Calculated properties

scattering in proportion to the density of states in PBEsol run on Cs3Ag3Sb2 in R-3m, temperature: 600, doping: 19 finished: Seebeck coefficient with 10¹⁹ electrons per cm³ at 600 K, with scattering in proportion to the density of states = -244 μV/K, Seebeck coefficient with 10¹⁹ holes per cm³ at 600 K, with scattering in proportion to the density of states = 462 μV/K
scattering in proportion to the density of states in PBEsol run on Rb3Au3P2 in R-3m, temperature: 600, doping: 19 finished: Seebeck coefficient with 10¹⁹ electrons per cm³ at 600 K, with scattering in proportion to the density of states = -352 μV/K, Seebeck coefficient with 10¹⁹ holes per cm³ at 600 K, with scattering in proportion to the density of states = 426 μV/K
Boltzmann transport with scattering in proportion to the density of states (r2SCAN's bands fitted to HSE06's, with spin-orbit coupling) run on AgScTe2 in R-3m, temperature: 600, bands: hse06, doping: 19 finished: Seebeck coefficient with 10¹⁹ electrons per cm³ at 600 K, with scattering in proportion to the density of states = -388 μV/K, Seebeck coefficient with 10¹⁹ holes per cm³ at 600 K, with scattering in proportion to the density of states = 157 μV/K